With r²SCAN+rVV10, we obtain for CrMn2Te6Ti (space group R3) a number of electrons in occupied 3d states per Mn atom of 5.4, an occupied Mn 3d band center relative to the Fermi level of -3.62 eV, a number of electrons in occupied 3d states per Cr atom of 4.9, an occupied Cr 3d band center relative to the Fermi level of -2.29 eV, a number of electrons in occupied 3d states per Ti atom of 2.8 and an occupied Ti 3d band center relative to the Fermi level of -2.05 eV. Calculations on Ga5MnU (space group P4/mmm) with DFT (r2SCAN) yield a U spin moment magnitude (with SOC) of 2.17 μ_B and a Mn spin moment magnitude (with SOC) of 3.09 μ_B. Calculations on InMg2Sn2 (space group P4/mbm) with DFT (r2SCAN) yield a width of the hyperbolic region of 0.00 eV and an average interband ε₂ between 800 and 2500 nm of 51. Calculations on ScAg3Zn2 (space group P63/mmc) with DFT (r2SCAN) yield an average volume of scandium atoms by Bader partitioning of 11.7 Å^3, an average volume of silver atoms by Bader partitioning of 19.8 Å^3 and an average volume of zinc atoms by Bader partitioning of 16.0 Å^3. Calculations on CdInLi6 (space group Amm2) with DFT (r2SCAN) yield an E_f of -0.22 eV per atom. Calculations on MnMo5W6 (space group P-1) with DFT (r2SCAN) yield a density of states at the Fermi level of 0.51 per eV per atom. Calculations on Ba2ScInS5 (space group Cmc21) with r²SCAN+rVV10 yield an effective mass of electrons of 0.62 m0. With DFT (r2SCAN), we obtain for Be4Na10O17Si4 (space group P-43m) a number of electrons in occupied 3p states per Si atom of 0.9, a silicon 3p band centre (filled states only, valence band top at zero) of -3.89 eV, a number of electrons in occupied 2p states per O atom of 5.2 and an oxygen 2p band centre (filled states only, valence band top at zero) of -2.37 eV.